Computed values

* isolated neutral Au–Bi diatomic system, lowest electronic state found, classical scattering, repulsive part of the potential, Au projectile on a stationary Bi target, lab-frame energy: scalar-relativistic r2SCAN (remark: not checked against measurements) nuclear stopping cross section per target atom at a projectile energy of 194 eV 605 eV Å², nuclear stopping cross section per target atom at a projectile energy of 583 eV 1220 eV Å², nuclear stopping cross section per target atom at a projectile energy of 1943 eV 2400 eV Å², nuclear stopping cross section per target atom at a projectile energy of 5828 eV 4150 eV Å²
* isolated neutral Zr–Cd diatomic system, lowest electronic state found, classical scattering, repulsive part of the potential, Zr projectile on a stationary Cd target, lab-frame energy: scalar-relativistic r2SCAN (remark: not checked against measurements) nuclear stopping cross section per target atom at a projectile energy of 181 eV 453 eV Å², nuclear stopping cross section per target atom at a projectile energy of 543 eV 854 eV Å², nuclear stopping cross section per target atom at a projectile energy of 1812 eV 1620 eV Å², nuclear stopping cross section per target atom at a projectile energy of 5435 eV 2600 eV Å²